compound  symmetry  system  functional  remark  result
Si(110) covered with hydrogen except at the reacting site  -  band of the Si-Si stretch of SiH3 bonded to Si (mixed with the motion of the slab's own bonds; one mode per cell) at the reacting site before the step SiH3* → SiH* + H2(g) (at two bonded surface atoms (Si-SiH3 and Si-H)), slab model with a cell area of 1.3 nm²  r2SCAN+rVV10  not checked against measurements; this method's intensities are noisy on Si and Ge, and weak ones by twofold or more; less sure, as it couples to atoms that were held  infrared intensity (per cell, field normal to the surface) 0.0 km/mol
Co/Ir(111) (single adatom)  -  -  r2SCAN+rVV10  -  distance to the nearest Ir atom (at its lowest site) 2.44 Å; height above the clean surface's outermost atom (at its lowest site) 1.86 Å; Bader charge (at its lowest site) 0.49 e; magnitude of its Hirshfeld spin moment (at its lowest site) 2.24 μB; energy in the hcp hollow less that in the fcc hollow -0.032 eV
freestanding ZrO2 membrane with (001) faces and 8 cation layers, derived from the tetragonal P42/nmc polymorph  -  reference cell for hkl: 3.6 × 3.6 × 5.2 Å, adsorbate loading per face: 2 H2O per 26 Å²  HSE06 on r2SCAN+rVV10 geometries  not checked against measurements  energy of the crystal that it was cut from relative to the bulk monoclinic (P21/c) phase 95.3 meV per cation
C2H6(ads) → C2H5(ads) + H(ads) on Si-terminated NiSi2(111)  -  -  harmonic transition-state theory on RPBE//rev-vdW-DF2  -  log10 of the backward rate constant in s⁻¹ (300 °C, per site at unit coverages) -3.6; log10 of the reaction probability per collision from the gas (300 °C) -18.5
SiH3SiH adsorbed on Si-terminated tetragonal MoSi2(112)  -  -  RPBE//rev-vdW-DF2  the same calculation in rev-vdW-DF2 missed its lab check  formation energy (against SiH4(g) and H2(g)) -0.17 eV
GaP  -  substitutional carbon impurity at the gallium site  DD-RSH-CAM  not converged with the cell's size; a charge may not be stable; this method missed its lab check  transition level above valence band (-1/-2) 2.31 eV; transition level below conduction band (-1/-2) 0.00 eV
ordered In0.75Al0.25As  P-43m, No. 215  substitutional fluorine impurity at the arsenic site, chemically ordered alloy, elemental reservoirs (Δμ_i = 0 for all species)  r2SCAN+rVV10 with HSE06 band edges  not checked against measurements  formation energy with Fermi level in mid gap -2.21 eV; most stable charge with Fermi level in mid gap 0.00 e
the aqueous cleavage of the Ga-Sb bond of Ga(OH)2(H2O)-SbH2 (a cluster model of GaSb) by acid hydrolysis with H3O⁺  -  3 further explicit waters, etchant at 1 mol/L, hydrolysis  ωB97M-V/SMD//B3LYP-D4  this method missed its lab check; includes the metal's uptake of water; the metal may hold too few waters  electronic energy of the reactant complex relative to the separated reactants -92.4 kJ/mol; electronic energy of the first transition state relative to the separated reactants (3 H transfers) 24.8 kJ/mol; electronic energy of the intermediate relative to the separated reactants (with the bond whole and no new group other than water on the metal) -25.2 kJ/mol; electronic energy of the second transition state relative to the separated reactants (Ga-O forms and Ga-Sb breaks) -14.4 kJ/mol; electronic energy of the product complex relative to the separated reactants -48.8 kJ/mol
initially bare Cu(100), after adsorbing 15.8 O per nm²  -  1.01 nm² cell  RPBE//r2SCAN+rVV10  a rebuilt layer, which a real surface needn't reach; r2SCAN+rVV10 missed its lab check on level shifts; r2SCAN+rVV10's magnetism here may be an artefact  work function 5.40 eV; change in work function from the unmodified surface 1.06 eV
aqueous reaction Si(NHSiH3)3-NH2 + H2F3⁻ (Si–N scission, SiN_x cluster model)  -  explicit solvation by 3 further H2O, 1 mol dm⁻³ etchant, by an associative mechanism  B3LYP-D4/C-PCM  this method missed its lab check; ωB97M-V's Si-N barriers are far below those from measured etch rates  Gibbs energy rise at 25 °C (between the two points that set ωB97M-V's barrier) 23.4 kJ/mol
the aqueous cleavage of the Si-N bond of Si(NH2)3-NHCH3 (a cluster model of SiCN) by HF with H3O⁺  -  3 further explicit waters, etchant at 1 mol/L, its parts already together, associative path  r2SCAN-D4/SMD//B3LYP-D4  this method missed its lab check; the change with temperature is unreliable; probably overstates the barrier, as another protonated group would leave first; ωB97M-V's Si-N barriers are far below those from measured etch rates  log10 of the Eyring rate per bond in s⁻¹ (80 °C, 1 mol/L of preassociated etchant) 6.5
hydrogen adatom on the (110) face of CoAl with both aluminum and cobalt in the terminating layer  -  -  rev-vdW-DF2  this method missed its lab check  formation energy (against H2(g)) -0.74 eV
amorphous Si2N2O (1.7 NH2/nm², 3.4 OH/nm², 3.4 NH/nm²)  -  reaction N-H* + Si3H8 → N-SiH(SiH3)2* + H2, 1.18 nm² periodic slab model  r2SCAN+rVV10  one patch of a glass that a learned potential made; the slab has a lower form  H-H distance at the transition state (a bond that the reaction forms) 1.57 Å; Si-N distance at the transition state (a bond that the reaction forms) 2.01 Å; H-N distance at the transition state (a bond that the reaction forms) 1.04 Å; N-H distance at the transition state (a bond that the reaction breaks, shorter of two) 1.05 Å; N-H distance at the transition state (a bond that the reaction breaks, longer of two) 2.08 Å; Si-H distance at the transition state (a bond that the reaction breaks) 1.57 Å
gaseous MnCl(CO)5⁺  -  doublet, cation of: pentacarbonylchloromanganese  ωB97X-D3(BJ)  a ground state's spin is unsure  lowest Hirshfeld spin population on one carbonyl ligand -0.01; highest Hirshfeld spin population on one carbonyl ligand 0.02
a-InGaZnO4 at a low density of 5.24 g/cm³  -  O atom (bonded to 2 Ga and 1 Zn at 1.82 to 2.07 Å), pristine, quenched model 4  r2SCAN with semicore states  such values missed their lab check; a learned potential made the glass  quadrupole coupling C_Q of ¹⁷O 3.55 MHz
α-AlF3  R-3c  interstitial C  DFT-HSE06  a lower state may be missing; the host's gap may be too narrow; this method missed its lab check  transition level above valence band (+2/0) 4.41 eV; transition level below conduction band (+2/0) 6.13 eV; transition level above valence band (0/-1) 7.41 eV; transition level below conduction band (0/-1) 3.13 eV; transition level above valence band (-1/-2) 10.05 eV; transition level below conduction band (-1/-2) 0.48 eV
hydroxylated (-111) face of monoclinic-phase HfO2 bearing 2.3 terminal and 2.3 bridging OH groups per square nanometer  -  C atom (bonded to 2 H, C and Ru, and to Hf of the surface) of intact adsorbed (2,4-dimethylpentadienyl)(ethylcyclopentadienyl)ruthenium, 0.76 nm⁻² coverage  r2SCAN ΔSCF on r2SCAN+rVV10 geometries  not checked against measurements  core-level C 1s binding-energy shift (relative to C bonded to 2 H, C and Ru in gaseous Ru(EtCp)(dmpd)) -0.15 eV; initial-state part of the C 1s shift (relative to C bonded to 2 H, C and Ru in gaseous Ru(EtCp)(dmpd)) 0.93 eV; final-state (screening) part of the C 1s shift (relative to C bonded to 2 H, C and Ru in gaseous Ru(EtCp)(dmpd)) -1.08 eV
FeSi-type RuSi  -  substitutional chlorine impurity at the silicon site  DD-RSH-CAM  a further charge may be stable; this method missed its lab check  highest stable charge 1 e; lowest stable charge 0.00 e
clean molybdenum (110) versus OH-terminated amorphous HfO2 (6.7 OH/nm²)  -  initial uptake of MoCl5 after the inhibitor pyridine (100 Pa; a full layer wherever it stays), precursor gas at 10 Pa  transition-state theory on rev-vdW-DF2//r2SCAN+rVV10 (no better than guessing on published processes)  this method missed its lab check on sticking probabilities; first steps on ideal surfaces, not a film's selectivity; one patch of a glass that a learned potential made; this approach missed its lab check on selectivity; uptake on HfO2 may be too high; uptake on Mo(110) may be too high  log10 of the uptake rate on Mo(110) over that on HfO2 (250 °C) 0.0
interstitial H in non-crystalline In-Ga oxide of metal ratio In:Ga = 2:1  -  -  DFT-HSE06  a learned potential made the glass; probably too shallow; leaves out levels buried in the valence band  standard deviation over sites of the filled Kohn-Sham level of H (charge -1) 0.17 eV
gas-phase dissociative ionization e⁻ + SiF2(NEtMe) → SiF2 + NEtMe⁺ (rearranged) + 2 e⁻  -  -  ωB97M-V//ωB97X-D3(BJ)  not checked against measurements  thermochemical threshold energy at 0 K 7.02 eV
fragmentation of the vapor-phase AlBr3(py) complex on electron capture into a AlBr3⁻ ion and a pyridine molecule  -  py: pyridine  B2GP-PLYP-D3(BJ)//ωB97X-D3(BJ)  not checked against measurements  thermochemical threshold energy at 0 K 0.27 eV
a-In–Ga–Zn–O with cation ratio In:Ga:Zn = 3:1:1  -  In atom (bonded to 5 O; 3.23 Å from the defect) at an O vacancy holding one H (charge -1; as H on metal; the missing O was bonded to 2 In and 1 Zn; nearest metals Ga at 1.1 Å, Zn at 1.8 Å, Zn at 2.0 Å, In at 3.3 Å and Zn at 3.4 Å)  LAK on r2SCAN geometries  such values missed their lab check, which had only other elements; a learned potential made the glass; it may ionize in a larger cell; metals trap two of the electrons, and in HSE06 such forms are almost never as stable as charge +1  quadrupole coupling C_Q of ¹¹⁵In 171 MHz
reaction HI* → H* + I* on Si-terminated TiSi(210) (axes b < c < a)  -  -  harmonic transition-state theory on RPBE//rev-vdW-DF2  the saddle is mainly another motion than the bond's breaking  log10 of the forward rate constant in s⁻¹ (200 °C) 11.9; log10 of the forward rate constant in s⁻¹ (300 °C) 12.1; log10 of the forward rate constant in s⁻¹ (400 °C) 12.3; log10 of the backward rate constant in s⁻¹ (300 °C, per site at unit coverages) 4.4; log10 of the reaction probability per collision from the gas (300 °C) -1.5